First-principles data

PBE gives AlBNP (space group P3m1) a lattice constant a of 3.175 Å, a lattice constant c of 5.333 Å, a density of 2.953 g/cm³, a mean distance to the nearest neighbour of 1.777 Å and a shortest distance between two atoms of 1.604 Å.
r2SCAN predicts that a germanium-on-aluminum substitution (Ge<sub>Al</sub>) (site 1 of 3) in YAl<sub>3</sub>O<sub>6</sub> (space group R3) (16.7% Ge substitution) has a lattice constant a of 5.041 Å, a lattice constant c of 13.96 Å, a mean distance from the doped site to its 6 nearest neighbours of 2.172 Å and a change in volume per atom of 6.883 %.
PBEsol gives a bromine-on-selenium substitution (Br<sub>Se</sub>) (next to 3 Mg and 3 Zn) in Mg<sub>3</sub>ZnSe<sub>4</sub> (space group R-3m) (25% Br substitution) a lattice constant a of 3.869 Å, a lattice constant c of 39.09 Å, a mean distance from the doped site to its 6 nearest neighbours of 2.971 Å and a change in volume per atom of 6.848 %.
PBEsol predicts that Ge3Si2C (space group Imm2) has a lattice constant a of 3.619 Å, a lattice constant b of 3.721 Å, a lattice constant c of 15.82 Å, a density of 4.460 g/cm³, a mean distance to the nearest neighbour of 2.207 Å and a shortest distance between two atoms of 2.037 Å.
PBEsol predicts that a boron-on-silicon substitution (B<sub>Si</sub>) (site 1 of 5) in GeSi<sub>5</sub>N<sub>8</sub> (space group Pm) (1 in every 10 substituted) has a lattice constant a of 7.626 Å, a lattice constant b of 2.922 Å, a lattice constant c of 7.661 Å, a mean distance from the doped site to its 4 nearest neighbours of 1.604 Å and a change in volume per atom of -2.525 %.
PBEsol predicts that LiAuAsCl (space group Pmmn) has a lattice constant a of 4.755 Å, a lattice constant b of 4.763 Å and a lattice constant c of 6.958 Å.
PBEsol predicts that an antimony-on-selenium substitution (Sb<sub>Se</sub>) (next to 1 Cd, 2 Hg and 1 Zn) in Cd<sub>2</sub>ZnHgSSe<sub>3</sub> (space group Pm) (1 in every 12 substituted) has a lattice constant a of 6.886 Å, a lattice constant b of 4.114 Å, a lattice constant c of 7.382 Å, a mean distance from the doped site to its 4 nearest neighbours of 2.686 Å and a change in volume per atom of 0.794 %.
PBE gives N substituting for O (site 1 of 4) in Ba2LaAg3O7 (space group Pmmm) (7.14% N) a lattice constant a of 4.057 Å, a lattice constant b of 4.231 Å, a lattice constant c of 12.46 Å, a mean distance from the doped site to its nearest neighbour of 2.004 Å and a change in volume per atom of 0.141 %.